Computed values

Crystal & Space group & System & Theory & γ_surf [J/m²] \\
\hline
InAlI3 & P21/c & (110) facet & r2SCAN meta-GGA & 0.05 \\
Ca4Fe14O25 & P321 & (01-12) facet & r2SCAN+U & 1.29 \\
LiPd2Al & Fm-3m & (331) facet & r2SCAN meta-GGA & 1.37 \\
Ba4CuAsS3 & P63/mmc & (11-20) facet & r2SCAN meta-GGA & 0.72 \\
Ti2FeCo & Fm-3m & (211) facet & r2SCAN meta-GGA & 2.66 \\
Si39C41 & Pm & (010) facet & r2SCAN meta-GGA & 2.74 \\
AgZn2GaSe4 & I-42m & (001) facet & r2SCAN meta-GGA & 0.46 \\
Mn3Co20B6 & Fm-3m & (111) facet & r2SCAN meta-GGA & 2.37 \\